Calculated properties

According to PBEsol ΔSCF on r2SCAN+rVV10 geometries, a surface Co atom (bonded to H and 9 Co; level with the adsorbate-free surface's top heavy atom; one of 2 alike) beside the adsorbed product of the step B2H6 → H* + B2H5* (B2H6 dissociates at its B-H bond) on bare (0001)-oriented cobalt surface (coverage 1.19 per nm²) (remark: its lab check passed, but had no case like this; its calibration, in a metal, may not carry over; the product may have lower forms; about the mean of a spin-split line) has a Co 2p3/2 binding energy (referenced to the Fermi level, calibrated to one measured line) of 778.18 eV.